Calculated properties

AsPSc₂ in R-3m, Liᵢ⁰, periodic cell with 28 atoms | HISS | density of electronic states g(E) within roughly 0.4 eV on either side of the Fermi level 0.102 states/eV per atom
Te₂Ti in P6₃mc, Bi_Te (site 1 of 2), substituted fraction x = 1/16 | rVV10 | density of electronic states g(E) within roughly 0.4 eV on either side of the Fermi level 0.586 states/eV per atom
BaS₈Ti₄ in R-3m, Oᵢ⁰, periodic cell with 26 atoms | HSE03 | density of electronic states g(E) within roughly 0.4 eV on either side of the Fermi level 0.384 states/eV per atom
hP16-B₃W, Vac_B⁰, periodic cell with 48 atoms | AM05 | density of electronic states g(E) within roughly 0.4 eV on either side of the Fermi level 0.137 states/eV per atom
Hf₄MoSi₄W in P4/m | OFR2 | density of electronic states g(E) within roughly 0.4 eV on either side of the Fermi level 0.340 states/eV per atom
Zr4SnSe5Te5 in P3m1, Bi substituting for Te (site 5 of 5), 1 in 15 | r²SCAN | density of electronic states g(E) within roughly 0.4 eV on either side of the Fermi level 0.263 states/eV per atom
CaMg6Y in P-6m2, neutral Mg vacancy (site 2 of 2), 48-atom cell | HSE | density of electronic states g(E) within roughly 0.4 eV on either side of the Fermi level 0.567 states/eV per atom
K2HfNbO6 in Fm-3m, Ba substituting for K, 1 in 8 | HSE | density of electronic states g(E) within roughly 0.4 eV on either side of the Fermi level 0.350 states/eV per atom
Bi₂IO₄Yb in P4/mmm, S_O, substituted fraction x = 1/16 | HSE | density of electronic states g(E) within roughly 0.4 eV on either side of the Fermi level 0.395 states/eV per atom
Cu3Al in Pmmn, Na substituting for Al, 25% Na | HSE | density of electronic states g(E) within roughly 0.4 eV on either side of the Fermi level 0.237 states/eV per atom
BaFeP in P4/nmm, neutral P vacancy, 24-atom cell | r²SCAN (remark: doubtful: the cell isn't fully relaxed) | density of electronic states g(E) within roughly 0.4 eV on either side of the Fermi level 0.685 states/eV per atom | spin polarisation of the electronic states near the Fermi level 3.92 % | net spin magnetic moment per cell 4.884 μ_B | largest local spin magnetic moment μ_spin 2.603 μ_B
Sc6SnSe5 in C2/m, Ta substituting for Sc (site 1 of 2), 1 in 24 | r2SCAN+rVV10 | density of electronic states g(E) within roughly 0.4 eV on either side of the Fermi level 0.509 states/eV per atom
NSiW₂ in P2 | LAK | density of electronic states g(E) within roughly 0.4 eV on either side of the Fermi level 0.356 states/eV per atom
La₂PtSe in P6₃/mmc, Pt_Se⁰, periodic cell with 32 atoms | rev-vdW-DF2 | density of electronic states g(E) within roughly 0.4 eV on either side of the Fermi level 0.678 states/eV per atom
B2 RuV | optB88-vdW | density of electronic states g(E) within roughly 0.4 eV on either side of the Fermi level 1.706 states/eV per atom
C₄SiTaTi₆ in P-6m2 | r²SCAN | density of electronic states g(E) within roughly 0.4 eV on either side of the Fermi level 0.441 states/eV per atom